Calculated properties

[HISS] (V_O + S) near the interface of amorphous SiO2 with overlying orthorhombic Hf0.5Zr0.5O2(100), 0.7 Å into the orthorhombic Hf0.5Zr0.5O2 from interface 1 (remark: one site in one model; a metastable level in HSE06; the same calculation in HSE06 missed its lab check): transition level above valence band of orthorhombic Hf0.5Zr0.5O2 (+2/+1) = 3.71 eV, transition level above valence band of orthorhombic Hf0.5Zr0.5O2 (+1/0) = 2.63 eV
[HSE06 hybrid DFT] interstitial H near the interface of orthorhombic Hf0.5Zr0.5O2(100) on amorphous Al2O3, 3.5 Å into the amorphous Al2O3 from interface 1, bonded to 1 O at charge +1, bonded to 2 Al at charge -1 (remark: one site in one model; a metastable level; this method missed its lab check): transition level above valence band of orthorhombic Hf0.5Zr0.5O2 (0/-1) = 2.50 eV, transition level below conduction band of orthorhombic Hf0.5Zr0.5O2 (0/-1) = 3.07 eV, transition level above valence band of amorphous Al2O3 (0/-1) = 2.04 eV, transition level below conduction band of amorphous Al2O3 (0/-1) = 3.40 eV